Simulation summary

hydroxylated monoclinic ZrO2(-111), with 4.5 bridging OH per nm², surface Zr atom (bonded to 6 O, and to O of the adsorbate; 1.6 Å below the adsorbate-free surface's top heavy atom) beside reacted BuPO3H2 (split into C4H10O3P (on Zr) and H (on O)), coverage 0.75 per nm²; HSE06 ΔSCF on r2SCAN+rVV10 geometries (remark: its lab check passed, but had no case like this; other products may be lower; less sure for a transition metal in a compound); Zr 3d5/2 binding energy shift relative to the substrate peak -0.24 eV
trimethylsilylated α-cristobalite SiO2(101) (2.4 OSiMe3/nm², 2.4 OH/nm²), Zr atom (bonded to 4 Cl, and to O of the surface) of intact adsorbed ZrCl4, at a coverage of 0.61/nm²; PBEsol ΔSCF on r2SCAN+rVV10 geometries (remark: not checked against measurements; one of several forms of this termination; less sure for a transition metal in a compound); ΔBE(Zr 3d5/2) vs. gas-phase ZrCl4 (reference Zr bonded to 4 Cl) -1.56 eV
bare Cu(111) surface, Zr atom (bonded to 4 Cl, and to 5 Cu of the surface) of intact adsorbed ZrCl4, at a coverage of 1.14/nm²; PBEsol ΔSCF on r2SCAN+rVV10 geometries (remark: not checked against measurements; less sure for a transition metal in a compound); Zr 3d5/2 chemical shift from zirconium bonded to 4 Cl in the free ZrCl4 molecule, vacuum-referenced by adding the adsorbate-free surface's work function -3.64 eV
Si(100)-(2×1) with two F atoms per dimer, one at each end, Zr atom (in Cl3Zr; bonded to 3 Cl, and to 3 F of the surface) of reacted ZrCl4 (split into Cl3FZr (with F from the slab, on F) and Cl (on Si)), at a coverage of 0.85/nm²; r2SCAN ΔSCF on r2SCAN+rVV10 geometries (remark: not checked against measurements; other products may be lower; less sure, as electrons probably drifted into a level that the hole pulls down; less sure for a transition metal in a compound); ΔBE(Zr 3d5/2) vs. gas-phase ZrCl4 (reference Zr bonded to 4 Cl) -0.89 eV; core-hole screening part of the Zr 3d5/2 CLS relative to Zr coordinated to 4 Cl in an isolated ZrCl4 molecule -1.05 eV
Si0.5Ge0.5(100)(2×1) surface with one hydrogen atom bonded to each end of every dimer, Zr atom (bonded to 4 Cl and H) of intact adsorbed ZrCl4, at a coverage of 0.82/nm²; PBEsol ΔSCF on r2SCAN+rVV10 geometries (remark: not checked against measurements; one random arrangement of the alloy; less sure, as electrons probably drifted into a level that the hole pulls down; less sure for a transition metal in a compound); ΔBE(Zr 3d5/2) vs. gas-phase ZrCl4 (reference Zr bonded to 4 Cl) -2.10 eV
bare Ir(111) surface, Zr atom (bonded to 4 N, and to 2 Ir of the surface) of intact adsorbed Zr(NMe2)4, at a coverage of 0.98/nm²; r2SCAN ΔSCF on r2SCAN+rVV10 geometries (remark: not checked against measurements; less sure for a transition metal in a compound); core-level Zr 3d5/2 binding-energy shift (relative to Zr bonded to 4 N in gaseous Zr(NMe2)4, after adding the adsorbate-free surface's work function) 0.40 eV; initial-state part of the Zr 3d5/2 shift (relative to Zr bonded to 4 N in gaseous Zr(NMe2)4, after adding the adsorbate-free surface's work function) 2.50 eV; final-state (screening) part of the Zr 3d5/2 shift (relative to Zr bonded to 4 N in gaseous Zr(NMe2)4, after adding the adsorbate-free surface's work function) -2.10 eV
hydroxylated monoclinic HfO2(-111), with 2.3 terminal OH and 2.3 bridging OH per nm², Zr atom (in Cl3Zr; bonded to 3 Cl, and to 3 O of the surface) of reacted ZrCl4 (split into Cl3Zr (on Hf and O) and Cl (on Hf)), coverage 0.76 per nm²; PBEsol ΔSCF on r2SCAN+rVV10 geometries (remark: not checked against measurements; other products may be lower; less sure for a transition metal in a compound); ΔBE(Zr 3d5/2) vs. gas-phase ZrCl4 (reference Zr bonded to 4 Cl) -2.17 eV
bare CoSi2(111), ending in a Si-Co-Si trilayer, Zr atom (bonded to 4 N, and to 3 Co of the surface) of intact adsorbed Zr(NEtMe)4, coverage 0.91 per nm²; PBEsol ΔSCF on r2SCAN+rVV10 geometries (remark: not checked against measurements; less sure for a transition metal in a compound); core-level Zr 3d5/2 binding-energy shift (relative to Zr bonded to 4 N in gaseous Zr(NEtMe)4, after adding the adsorbate-free surface's work function) 0.64 eV
gaseous zirconium tetrafluoride (ZrF4), Zr atom (bonded to 4 F), free molecule; r2SCAN ΔSCF on r2SCAN+rVV10 geometries (remark: its lab check passed, but lacked some of these elements; less sure for a transition metal in a compound); ΔBE(Zr 3d5/2) vs. gas-phase ZrCl4 (reference Zr bonded to 4 Cl) 1.30 eV; ΔBE_initial(Zr 3d5/2) vs. Zr bonded to 4 Cl in ZrCl4(g) -0.27 eV; core-hole screening part of the Zr 3d5/2 CLS relative to Zr coordinated to 4 Cl in an isolated ZrCl4 molecule 1.57 eV
pristine MgO(100), Zr atom (bonded to 4 N, and to O of the surface) of intact adsorbed Zr(NEtMe)4, at a coverage of 0.71/nm²; HSE06 ΔSCF on r2SCAN+rVV10 geometries (remark: not checked against measurements; less sure for a transition metal in a compound); core-level Zr 3d5/2 binding-energy shift (relative to Zr bonded to 4 N in gaseous Zr(NEtMe)4) 0.02 eV
pristine RuAl(110), Zr atom (bonded to 3 N and 5 C) of intact adsorbed ZrCp(NMe2)3, at a coverage of 1.00/nm²; RPBE ΔSCF on r2SCAN+rVV10 geometries (remark: not checked against measurements; less sure for a transition metal in a compound); core-level Zr 3d5/2 binding-energy shift (relative to Zr bonded to 3 N and 5 C in gaseous ZrCp(NMe2)3, after adding the adsorbate-free surface's work function) -0.44 eV